DFT results

RuAl(110), terrace coverage 1.0 F/nm², etch step *AlF + *F → AlF2(g) (the Al is an adatom, and takes F from the terrace), 1.00 nm² cell by rev-vdW-DF2//r²SCAN+rVV10 (remark: not checked against measurements; its electronic state is in doubt; r2SCAN+rVV10's magnetism here may be an artefact; the open-shell product is less sure) => net reaction energy after product desorption 2.71 eV, desorption energy of the gaseous reaction product 3.17 eV
bond scission of adsorbed CH$_{3}$Br that gives CH$_{3}$* and Br* on molybdenum (111) by rev-vdW-DF2 (remark: not checked against measurements) => reaction energy at infinite separation of the adsorbed species -2.38 eV